First-principles data

rearranged NH2- and NH-terminated amorphous Si3N4 surface at an adsorbed HF coverage of 1.7 nm⁻², 1.16 nm² supercell
functional: r²SCAN+rVV10
remark: a rebuilt layer, which a real surface needn't reach; from a provisional projection; one patch of a glass that a learned potential made
average Si-N back-bond ICOHP before surface modification (bonds that stay intact, surface Si that receives 1 added F): -8.30 eV
mean ICOHP per intact Si–N back bond in the modified surface, surface Si carrying 1 added F: -8.51 eV

monoclinic HfO2 (No. 14), native oxygen interstitial next to a native oxygen interstitial (O_i–O_i), charge -1, spin 1/2, about C1 symmetry, nucleus: Hf with 8 O at 2.05 to 2.33 Å, 2.16 Å from the atom with the most spin
functional: HSE06
remark: this charge is never the stable one; the isotropic part lacks core polarization
A_iso(¹⁷⁷Hf): -20.3 MHz
b(¹⁷⁷Hf) in A∥ = a + 2b: -0.64 MHz

(2×1)-reconstructed Ge(100) surface with each dimer capped by one OH and one H and all OH on the same side of the row, band of the Ge-H stretch of GeH bonded to three Ge (3 modes per cell) at the reacting site before the step O-H* + HfCl4 → O-HfCl3* + HCl, 1.3 nm² surface cell
functional: PBEsol
remark: not checked against measurements
out-of-plane IR intensity per cell: 51 km/mol

α-quartz SiO2 (No. 154), arsenic on the silicon site next to the hydrogen interstitial (As_Si–H_i), M_tot = 1 μ_B at q = -1, M_tot = 0 μ_B at q = -2, metastable state at q = -2
functional: HSE06
remark: it has rearranged away from the named sites; one charge is never the lowest (negative U); the pair isn't bound at some charges; one vibration describes it poorly; such values missed their lab check
Huang–Rhys factor for lattice relaxation after the charge-state change -2 → -1, evaluated in charge state -1: 84
effective phonon energy at charge -1, -1/-2 configuration coordinate: 17 meV
Huang–Rhys factor for lattice relaxation after the charge-state change -1 → -2, evaluated in charge state -2: 55
effective phonon energy at charge -2, -1/-2 configuration coordinate: 18 meV
photoluminescence linewidth at 0 K for recombination of a valence-band hole with the defect in charge state -2: 0.58 eV